Task: estimate the HSE06 on r2SCAN geometries result for Zn₂SnO₄ (P₄₁₂₂) with 12.5% Mo substitution for Sn (1.5×10²¹ cm⁻³) (periodic charge-neutral doping, pristine r2SCAN lattice constants, SOC not included) (remark: not checked against measurements).
Answer: mean energy of the minority-spin Mo d level in the conduction band above the valence band edge 5.31 eV, minimum energy of the minority-spin Mo d band within the conduction band, measured from the valence-band edge 4.86 eV, E_top(Mo d, minority spin, in CB) − E_VBM 5.76 eV, filling fraction of the minority-spin Mo d level resonant with the conduction band 0.0 % and Mo site projection of the spin-minority Mo d-derived conduction-band state 67 %